Calculated properties

Formula, System, Theory, Remark, Net spin on the atom (in its Voronoi cell) [electrons]
monoclinic ZrO2, "C(O)-C(O) associate, charge -1, spin 1/2, on the O site with 4 Zr at a mean 2.21 Å and the O site with 3 Zr at a mean 2.09 Å, about C1 symmetry, nucleus: Zr with 5 O at 2.04 to 2.51 Å and 2 C at 2.14 to 2.18 Å, 2.18 Å from the atom with the most spin", DD-PBE0 on HSE06 geometries, this charge is never the stable one, 0.018